DFT results

Q: What does r2SCAN give for a substitutional As impurity at the Ga site in GaInZnO4 (R3m, No. 160) (ordered model, neutral) (remark: rough, as an atom is too loosely held to be harmonic)?
A: The stretching force constant between As and O (the 2 nearest O) is 6.1 eV/Å², the stretching force constant between As and O (the 3rd nearest O) is 2.5 eV/Å², the stretching force constant between As and O (the 4th nearest O) is -0.6 eV/Å² and the stretching force constant between As and O (the 5th nearest O) is 1.0 eV/Å².

Q: What does ωB97M-V//r2SCAN+rVV10 give for the reaction Mo(CO)6 → Mo(CO)5* + CO (neutral ligand's displacement) on α-cristobalite SiO2(101) with 4.9 single silanols per nm² (1.63 nm² cell) (remark: not checked against measurements)?
A: The activation barrier (from the adsorbed state) is 1.32 eV, the transition-state energy (relative to the separated reactants) is 0.75 eV, the reverse barrier (from the adsorbed products) is 0.64 eV and the overall barrier (largest rise from any state to a later one, desorption included) is 1.32 eV.